r²SCAN with HSE06 band edges predicts that the N_Ga defect in cubic GaN has a unpaired electrons (charge +2) of 0.00, a unpaired electrons (charge +1) of 1, a unpaired electrons (charge 0) of 0.00 and a unpaired electrons (charge -1) of 1.